DFT-PBE predicts that Pb₂GaSbO₆ (space group #123) has an average electron effective mass of 0.20 m_0.

PBE+D3(BJ) predicts that InAl₂B₃N₆ (space group #38) has an average electron effective mass of 0.46 m_0.

DFT (LDA) gives Mg₆GeZnSe₈ (space group #12) an average electron effective mass of 0.24 m_0.

DFT-PBEsol gives Ce₂SrPbO₆ (space group #146) (-3% (112̄0) biaxial strain) (remark: doubtful) an average electron effective mass of 9.27 m_0.

AM05 predicts that Ga₅P₄As (space group #8) (remark: doubtful) has an average electron effective mass of 0.18 m_0.

DFT (LDA) gives SrZn2P2 (space group P-3m1) (+3% shear strain between [11-20] and [0001]) (remark: doubtful) an average electron effective mass of 0.31 m_0.

DFT-PBE gives WMoO6 (space group P4/mmm) (remark: doubtful: the gap is so narrow that the bands may be inverted) an average electron effective mass of 0.22 m_0.

rev-vdW-DF2 gives PtP₂SnSe₆ (space group #5) (-0.5% axial strain in the [001] direction) an average electron effective mass of 0.54 m_0.

DFT-r2SCAN gives YCl₃ (space group #176) (-2.4% [0001] uniaxial strain, lateral dimensions fixed) an average electron effective mass of 1.22 m_0.

DFT-PBEsol gives ScAlN₂ (space group #166) (+3% [112̄0] uniaxial strain, lateral dimensions fixed) (remark: doubtful) an average electron effective mass of 0.36 m_0.

DFT-PBE predicts that Na₆Cl₅I (space group #65) has an average electron effective mass of 0.37 m_0.

GLLB-SC gives TiSiO4 (space group I41md) (+1.5% biaxial strain in the (100) plane) (remark: doubtful) an average electron effective mass of 3.23 m_0.